Calculated properties

Within hybrid DFT (HSE06), nitrogen substituting for oxygen together with added hydrogen near the amorphous HfO$_{2}$/amorphous In$_{3}$GaZn$_{2}$O$_{8}$ interface (z = 0.5 Å into amorphous In$_{3}$GaZn$_{2}$O$_{8}$, with z = 0 at interface 1) (remark: one site in one model; includes a wider rearrangement of the stack; the passivant doesn't stay bonded at the defect; not checked against measurements) is found to have a binding energy (positive if bound) relative to a free H atom (charge +5 before and after) of 2.75 eV, a binding energy (positive if bound) relative to a free H atom (charge +3 before and after) of 3.04 eV, a binding energy (positive if bound) relative to a free H atom (charge +2 before and after) of 3.44 eV, a binding energy (positive if bound) relative to a free H atom (Fermi level at the VBM of amorphous In3GaZn2O8) of 4.57 eV and a binding energy (positive if bound) relative to a free H atom (Fermi level at mid-gap of amorphous In3GaZn2O8) of 3.44 eV. a near-interface H-decorated C_Si defect in the polar-face SiO$_{2}$/4H-SiC stack (6.4 Å deep in 4H-SiC, interface 2, C-face (000$\bar{1}$) 4H-SiC/SiO$_{2}$) was studied in hybrid DFT (HSE06) (remark: one site in one model; not checked against measurements), where its binding energy (positive if bound) relative to a free H atom (Fermi level at the CBM of 4H-SiC) equals 2.06 eV. Within DFT (r2SCAN), the H-decorated V_O near the interface between Al$_{2}$O$_{3}$ and GaN(0001) (GaN(000$\bar{1}$)/a-Al$_{2}$O$_{3}$, N face, interface 2, distance 1.1 Å into a-Al$_{2}$O$_{3}$) (remark: one site in one model; the passivant doesn't stay bonded at the defect; includes a wider rearrangement of the stack; its depth differs with its charge; not checked against measurements) is found to have a binding energy (positive if bound) relative to a free H atom (charge +1 before and after) of 3.87 eV. Fe on Ga's site with added H near the interface of SiO2 on the polar faces of GaN (3.2 Å from the SiO$_{2}$/Ga-face GaN(0001) interface (interface 1), on the GaN side) was studied in DFT (r2SCAN) (remark: one site in one model; its depth differs with its charge; not checked against measurements), where its binding energy (positive if bound) relative to a free H atom (charge +1 before and after) equals 3.16 eV, its binding energy (positive if bound) relative to a free H atom (charge 0 before and after) equals 2.33 eV, its binding energy (positive if bound) relative to a free H atom (charge -1 before and after) equals 1.90 eV, its binding energy (positive if bound) relative to a free H atom (Fermi level at the VBM of GaN) equals 3.07 eV, its binding energy (positive if bound) relative to a free H atom (Fermi level at mid-gap of GaN) equals 2.33 eV and its binding energy (positive if bound) relative to a free H atom (Fermi level at the CBM of GaN) equals 2.10 eV. Within HISS, the hydrogen–nitrogen-vacancy complex in the vicinity of the Si(001)–Si$_{3}$N$_{4}$ interface (z = 2.1 Å into amorphous Si$_{3}$N$_{4}$, with z = 0 at interface 1) (remark: one site in one model; a lower state of another sort isn't counted; not checked against measurements) is found to have a binding energy (positive if bound) relative to a free H atom (charge +1 before and after) of 2.28 eV. Within HISS, Al on Ga's site with added H near the interface of amorphous SiO2 on β-Ga2O3(-201) (site 2.5 Å deep in the β-Ga$_{2}$O$_{3}$ layer from interface 1) (remark: one site in one model; not checked against measurements) is found to have a binding energy (positive if bound) relative to a free H atom (charge +1 before and after) of 4.93 eV, a binding energy (positive if bound) relative to a free H atom (Fermi level at mid-gap of β-Ga2O3) of 3.60 eV and a binding energy (positive if bound) relative to a free H atom (Fermi level at the CBM of β-Ga2O3) of 0.92 eV. Within hybrid DFT (HSE06), the hydrogen–oxygen-vacancy complex in the vicinity of the Si(001)–Si$_{4}$O$_{5}$N$_{2}$ interface (z = 4.7 Å into amorphous Si$_{4}$O$_{5}$N$_{2}$, with z = 0 at interface 1) (remark: one site in one model; the defect moves or rebonds away from this site; its rebonding leaves an atom further out short of a bond; the passivant doesn't stay bonded at the defect; its depth differs with its charge; not checked against measurements) is found to have a binding energy (positive if bound) relative to a free H atom (charge +2 before and after) of 2.18 eV. Within hybrid DFT (HSE06), magnesium substituting for gallium together with added hydrogen near the amorphous SiO$_{2}$/amorphous InGaZnO$_{4}$ interface (z = 2.7 Å into amorphous InGaZnO$_{4}$, with z = 0 at interface 1) (remark: one site in one model; not checked against measurements) is found to have a binding energy (positive if bound) relative to a free H atom (charge +1 before and after) of 4.07 eV, a binding energy (positive if bound) relative to a free H atom (charge 0 before and after) of 5.01 eV, a binding energy (positive if bound) relative to a free H atom (Fermi level at the VBM of amorphous InGaZnO4) of 5.21 eV, a binding energy (positive if bound) relative to a free H atom (Fermi level at mid-gap of amorphous InGaZnO4) of 4.70 eV and a binding energy (positive if bound) relative to a free H atom (Fermi level at the CBM of amorphous InGaZnO4) of 3.39 eV. Within hybrid DFT (HSE06), an N dangling bond (backed by two Si) with added H near the interface of SiO2 on Si3N4 (model 2) (z = 5.1 Å into amorphous Si$_{3}$N$_{4}$, with z = 0 at interface 1) (remark: one site in one model; a lower structure may be missing; not checked against measurements) is found to have a binding energy (positive if bound) relative to a free H atom (charge 0 before and after) of 4.90 eV, a binding energy (positive if bound) relative to a free H atom (Fermi level at the VBM of amorphous Si3N4) of 4.62 eV, a binding energy (positive if bound) relative to a free H atom (Fermi level at mid-gap of amorphous Si3N4) of 3.77 eV and a binding energy (positive if bound) relative to a free H atom (Fermi level at the CBM of amorphous Si3N4) of 1.55 eV. B_Si + H near the SiO$_{2}$/Si(001) interface (z = 7.8 Å into Si, with z = 0 at interface 1) was studied in hybrid DFT (HSE06) (remark: one site in one model; not checked against measurements), where its binding energy (positive if bound) relative to a free H atom (charge -1 before and after) equals 0.98 eV, its binding energy (positive if bound) relative to a free H atom (Fermi level at the VBM of Si) equals 2.32 eV, its binding energy (positive if bound) relative to a free H atom (Fermi level at mid-gap of Si) equals 1.76 eV and its binding energy (positive if bound) relative to a free H atom (Fermi level at the CBM of Si) equals 1.19 eV. Within DFT (r2SCAN), the nitrogen-vacancy–hydrogen complex near the interface of Si$_{3}$N$_{4}$-capped polar GaN (GaN(0001)/a-Si$_{3}$N$_{4}$, Ga face, interface 1, distance 5.1 Å into a-Si$_{3}$N$_{4}$) (remark: one site in one model; includes a wider rearrangement of the stack; the passivant doesn't stay bonded at the defect; its rebonding leaves an atom further out short of a bond; its depth differs with its charge; not checked against measurements) is found to have a binding energy (positive if bound) relative to a free H atom (charge +1 before and after) of 3.31 eV, a binding energy (positive if bound) relative to a free H atom (charge 0 before and after) of 2.71 eV, a binding energy (positive if bound) relative to a free H atom (Fermi level at mid-gap of GaN) of 3.62 eV and a binding energy (positive if bound) relative to a free H atom (Fermi level at the CBM of GaN) of 2.83 eV. Within HISS, P on Ge's site with added H near the interface of pseudomorphic Si0.5Ge0.5 on Si(001) (3.5 Å from interface 1 on the Si$_{0.5}$Ge$_{0.5}$ side) (remark: one site in one model; not checked against measurements) is found to have a binding energy (positive if bound) relative to a free H atom (charge +1 before and after) of 0.57 eV.